DFT results

HfNbMoS6 in R3, rhombohedral by DFT-PBEsol (remark: not the ground state; doubtful: it includes the strain energy of another functional's geometry) -> ΔH_f -1.11 eV atom⁻¹
Pb2STe in Cmmm by PET-OMat-S (machine-learned potential) -> ΔH_f -0.46 eV atom⁻¹
neptunium trichloride in P6_3/m, hexagonal by PBEsol+U -> maximum local spin moment 4.037 μB
ordered Ge1.25Si1.75C in Pm, monoclinic, P = 20 GPa by GFN1-xTB (tight binding) -> density of states N(E) averaged over approximately E_F ± 0.4 eV 0.132 states/eV per atom
Mn4GeTe5 in R-3m, rhombohedral by DFT-r2SCAN (remark: not the ground state) -> bulk modulus B 55 GPa
W2Pt2AlCu in P2_1/m, monoclinic, (001)-plane biaxial strain: -2% by EAM (force field) -> volume per atom 15.2 Å3/atom
B3AlNP3 in Amm2, orthorhombic by DFT (LDA) -> volume per atom 11.6 Å3/atom
Nb7Ge in I4/mmm, tetragonal, uniaxial strain ε = -3% along [110] by DFT-PBEsol -> volume per atom 17.0 Å3/atom
MgTcF6 in R-3, rhombohedral by PET-MAD-S 1.6 (machine-learned potential) (remark: without LO-TO splitting) -> maximum zone-center phonon frequency (no LO-TO splitting) 632 cm^-1
Sr4Sc2C in I4_1/amd, tetragonal, P = 4.5 GPa by DFT-PBEsol -> volume per atom 29.3 Å3/atom
ordered CaAl1.5Ga2.5 in Amm2, orthorhombic by DFT (LDA) -> calculated VBM–CBM gap 0.00 eV
RuIrO4 in Pmn2_1, orthorhombic, +2.4% (001) biaxial strain, out-of-plane dimension fixed by DFT-r2SCAN -> mean nearest-neighbour distance 1.976 Å, shortest center-to-vertex distance in the O coordination polyhedron 1.952 Å, maximum first-shell bond length around oxygen 2.032 Å
cubic rubidium nickel fluoride by SevenNet-0 (machine-learned potential) -> VRH shear modulus G 32.44 GPa, Young's modulus (Voigt–Reuss–Hill average) 84.48 GPa, highest Gamma-point phonon wavenumber of the calculated cell 432.2 cm^-1, Hill-averaged Poisson ratio 0.302, longitudinal acoustic velocity (polycrystalline average) 4.926 km/s, v_t (polycrystal) 2.623 km/s
Ag3BiSe4 in C2/m, monoclinic by OFR2 -> density of states N(E) averaged over approximately E_F ± 0.2 eV 0.391 states/eV per atom
MnFe5CoGe in P2/m, +3% biaxial strain in the (100) plane by SevenNet-0 (machine-learned potential) -> volume per atom 12.1 Å3/atom
Mg5BeNiSe8 in Immm, orthorhombic by DFT-PBEsol (remark: without LO-TO splitting) -> maximum zone-center phonon frequency (no LO-TO splitting) 356 cm^-1
BaAuP in I-4m2, tetragonal by DFT-PBEsol -> volumetric mass density 8.164 g cm⁻³, mean nearest-neighbour distance 2.736 Å, lattice parameter a 4.452 Å, length of lattice vector c 15.00 Å, mean distance between the barium site and the 12 closest atoms 3.374 Å
Ge3Si4C3 in Cm, monoclinic, (100)-plane biaxial strain: +1% by DFT-PBEsol -> calculated VBM–CBM gap 0.00 eV
BaCrSe3 in Pm-3m, cubic by DFT-HSE06 (remark: not the ground state; doubtful: it includes the strain energy of another functional's geometry) -> ΔH_f -1.10 eV atom⁻¹
MnFe3Co3 in Fmm2, orthorhombic, uniaxial strain ε = +1.2% along [010] by DFT-PBEsol -> volume per atom 10.9 Å3/atom
Li3AgSc4Se8 in P-3m1 by PET-OMAD-S (machine-learned potential) -> elastic stiffness c44 20.93 GPa, Hill-averaged Poisson ratio 0.271, longitudinal acoustic velocity (polycrystalline average) 4.290 km/s, v_t (polycrystal) 2.404 km/s, elastic Debye temperature θ_D 292.5 K
Sc2CoNiZn2 in Pmna, orthorhombic by TPSS (remark: doubtful: it includes the strain energy of another functional's geometry) -> ΔH_f -0.35 eV atom⁻¹
BeCu3S4 in P-43m, cubic by DFT-HSE06 -> ΔH_f -0.35 eV atom⁻¹
spinel CdCr2Se4 in Fd-3m by HSE03 -> maximum local spin moment 3.141 μB